First-principles data

[GGA-PBEsol] wolframite-type scandium tantalate: total (electronic + ionic) dielectric constant = 23.3
[r²SCAN] monoclinic AlB3N2P2 (Cm, No. 8), neutral vacant phosphorus site (3-fold site), supercell size: 32 atoms, reference: pure elements (remark: doubtful: it includes the strain energy of another functional's geometry): formation energy = 1.99 eV
[GGA-PBEsol] TiTaSi4 (Amm2), (010) surface, 7.1 Å film: work function Φ = 4.73 eV
[PBE+D3(BJ)] trigonal HfSeTe (P3m1, No. 156), phosphorus atom occupying a selenium lattice site, 1 in every 9 substituted: substitution energy E_sub = 1.23 eV
[HSE] monoclinic ordered Mg0.25Cd0.25Zn0.5S(010) surface (Cm, No. 8), 3.9 Å thin film: ionization potential (IP) = 7.04 eV
[GGA-PBE] CrSi2 (I4/mmm), (110) surface, 6.5 Å film (remark: doubtful): mean distance to the closest neighbouring atom = 2.434 Å, z_max − z_min of the slab's atomic positions = 4.413 Å, minimum distance between any two atoms = 2.408 Å
[rev-vdW-DF2+U] rhombohedral chromium silicon telluride (R-3, No. 148): calculated occupied-unoccupied gap = 0.084 eV
[r2SCAN+D3(BJ)] ordered Hf0.5Ti0.5Te2, neutral vacant titanium site in a sheet, simulation box of 36 atoms: calculated occupied-unoccupied gap = 0.000 eV